DFT results

1. Cs2SeI4 [I4/mmm], +3% biaxial strain in the (001) plane: r²SCAN perpendicular strain ε⊥ along the (001) normal -2.451 %
2. Sc₃AlN₄ [#139], (001) biaxial strain, ε = +0.5%: HSE perpendicular strain ε⊥ along the (001) normal -0.311 %